DFT results

r2SCAN+D3(BJ) gives Cs2SeI4 (No. 139) a static k value of 6.9.